Computed values

Q: What does HSE06-D3(BJ)//r2SCAN+rVV10 give for the etch step (*Si)(*SiH)2Si(OCH3) + H2O(g) → (*Si)(*SiH)Si(OCH3)(OH) + *SiH2 (H2O breaking the Si-Si chain bond) on (110) surface of silicon with every outermost atom terminated by a single hydrogen atom (A_cell = 1.25 nm²) (remark: its k-points omit Γ, so the gap may be too wide)?
A: The calculated initial thin-slab band gap including surface states is 2.52 eV, the slab valence band maximum (VBM) including surface states, relative to vacuum, before reaction is -5.30 eV, the lowest unoccupied level of the slab relative to the vacuum level before reaction is -2.78 eV, the calculated gap between the highest occupied and lowest unoccupied levels of the thin slab at the TS, including surface states is 2.47 eV and the calculated thin-slab band gap including surface states with the products adsorbed is 2.49 eV.

Task: estimate the HSE06-D3(BJ)//r2SCAN+rVV10 result for the etch step (*GeH)(*Si)2Si(OH) + HF(g) + H2O(g) → (*GeH)(*Si)SiF(OH) + *SiH + H2O(g) (HF breaking the Si-Si back bond, with H2O as the proton's relay) on (100) surface of Si0.5Ge0.5 whose dimers each carry OH on silicon and H on germanium, on alternate sides of the row (scission of the 2.35 Å bond at the Si center initially coordinated by one O (1.66 Å), two Si (2.35, 2.36 Å) and one Ge (2.47 Å), 1.22 nm² cell) (remark: its k-points omit Γ, so the gap may be too wide; one random arrangement of the alloy; other bonds change too).
Answer: calculated thin-slab E_gap incl. surface states after reaction and desorption of any volatile product 2.05 eV, position of the slab's highest occupied electronic level after the step and loss of any gaseous product (vacuum level set to zero) -5.12 eV and vacuum-aligned lowest unoccupied level of the product slab, free of gaseous products -3.07 eV

Task: estimate the HSE06-D3(BJ)//r2SCAN+rVV10 result for the reaction O-Sc(C5H5)2* + H2O → O-Sc(C5H5)(OH)* + CpH (co-reactant's ligand exchange; following O-H* + ScCp3 → O-Sc(C5H5)2* + CpH; the grafted Sc is bonded to one O and one OH of the surface) on α-cristobalite SiO2(101) slab with 4.9 single Si–OH groups per square nanometer of surface (A_cell = 1.63 nm²).
Answer: calculated band gap of the thin slab before the reaction step (surface states included) 4.50 eV, highest occupied orbital energy E_HOMO of the unreacted slab (vacuum level at zero) -5.90 eV, slab LUMO energy relative to vacuum before the reaction step -1.40 eV, calculated gap between the highest occupied and lowest unoccupied levels of the thin slab at the transition state (surface states included) 4.52 eV, calculated energy gap of the reacted thin slab including surface states once any gaseous product has left 4.99 eV and ε_HOMO of the product slab relative to the vacuum level after removal of any volatile product -6.83 eV

Q: What does HSE06-D3(BJ)//r2SCAN+rVV10 give for the etch step (*N)(*O)2Si(NH2) + HF(g) + H2O(g) → (*O)2SiF(NH2) + *NH + H2O(g) (HF breaking the Si-N back bond, with H2O as the proton's relay) on amorphous Si2N2O with 1.7 NH2, 3.4 OH and 3.4 NH per nm² (at the Si that starts bonded to O at 1.63, O at 1.64, N at 1.71 and N at 1.72 Å, whose 1.72 Å bond breaks, 1.18 nm² cell) (remark: one patch of a glass that a learned potential made; one site of one small amorphous model; the surface is metastable, as it has a lower form)?
A: The calculated initial thin-slab band gap including surface states is 5.19 eV, the slab valence band maximum (VBM) including surface states, relative to vacuum, before reaction is -6.25 eV and the lowest unoccupied level of the slab relative to the vacuum level before reaction is -1.06 eV.

Task: estimate the HSE06-D3(BJ)//r2SCAN+rVV10 result for the etch step (*Ge)2GeCl2 + HCl(g) → (*Ge)GeCl3 + *GeH (HCl breaking the Ge-Ge back bond; once the site has reacted with 1 HCl) on Ge(111), with one H on each top Ge atom (1.25 nm² cell) (remark: its k-points omit Γ, so the gap may be too wide).
Answer: calculated initial thin-slab band gap including surface states 1.87 eV, slab valence band maximum (VBM) including surface states, relative to vacuum, before reaction -5.40 eV, lowest unoccupied level of the slab relative to the vacuum level before reaction -3.53 eV, calculated gap between the highest occupied and lowest unoccupied levels of the thin slab at the TS, including surface states 1.02 eV and calculated thin-slab band gap including surface states with the products adsorbed 1.43 eV

Task: estimate the HSE06-D3(BJ)//r2SCAN+rVV10 result for the reaction Si-N-H* + BCl3 → Si-N-BCl2* + HCl (next cycle's ligand exchange; following N-H* + SiCl4 → N-SiCl3* + HCl and then N-SiCl3* + NH3 → N-SiCl2(NH2)* + HCl and then N-SiCl2(NH2)* + NH3 → N-SiCl(NH2)2* + HCl and then N-SiCl(NH2)2* + NH3 → N-Si(NH2)3* + HCl; the grafted Si is bonded to one NH of the surface) on β-Si3N4(0001) functionalized with 6.0 NH2 and 6.0 NH per square nanometer (A_cell = 1.50 nm²).
Answer: calculated band gap of the thin slab before the reaction step (surface states included) 4.11 eV, highest occupied orbital energy E_HOMO of the unreacted slab (vacuum level at zero) -4.95 eV, slab LUMO energy relative to vacuum before the reaction step -0.84 eV, calculated energy gap of the reacted thin slab including surface states once any gaseous product has left 4.40 eV, ε_HOMO of the product slab relative to the vacuum level after removal of any volatile product -5.62 eV and lowest unoccupied energy level of the product slab with respect to vacuum, without any gaseous by-product -1.22 eV